Computed values

According to HSE06 hybrid DFT, gallium aluminum oxide (Ga₄Al₂O₉) (C2/m) has a net magnetization of 0.00 μB/atom. According to r2SCAN meta-GGA, TiMnFe4 (P3m1) has a net magnetization of 1.97 μB/atom. At the r²SCAN+rVV10 level, La3InTe6 (Pnnm) shows a net magnetization of 0.00 μB/atom. According to r²SCAN+rVV10, cesium lutetium zinc telluride (CsLuZnTe₃) (Cmcm) has a net magnetization of 0.00 μB/atom. At the r2SCAN meta-GGA level, RbCuMnS2 (Cmme) shows a net magnetization of 0.00 μB/atom. At the r2SCAN meta-GGA level, Al₂(CN₂)C (P4̄m2) shows a net magnetization of 0.00 μB/atom. At the r²SCANh level, Cs₂HgSiTe₄ (I4̄2m) shows a net magnetization of 0.00 μB/atom. According to r2SCAN meta-GGA, TaCr2 (P63/mmc) has a net magnetization of 0.00 μB/atom. At the r2SCAN meta-GGA level, intermetallic ScHfPd₆ (P4/mmm) shows a net magnetization of 0.00 μB/atom. At the r2SCAN meta-GGA level, CaNb2O(P4O13)(P2O7) (C2/m) shows a net magnetization of 0.00 μB/atom. At the optB86b-vdW level, sodium bismuth palladium fluoride (NaBiPd₂F₈) (I422) shows a net magnetization of 0.00 μB/atom. According to HSE06 hybrid DFT, intermetallic Sr₂Sn (Pnma) has a net magnetization of 0.00 μB/atom. At the r2SCAN meta-GGA level, rubidium sodium niobium oxide (RbNa₂NbO₄) (I4̄2m) shows a net magnetization of 0.00 μB/atom. At the r²SCAN+rVV10 level, potassium titanium selenide (K₃TiSe₃) (C2/m) shows a net magnetization of 0.00 μB/atom. At the r²SCAN+rVV10 level, silver cadmium indium sulfide (AgCdInS₃) (Cm) shows a net magnetization of 0.00 μB/atom. At the r2SCAN meta-GGA level, HfZrO4 (P-1) shows a net magnetization of 0.00 μB/atom.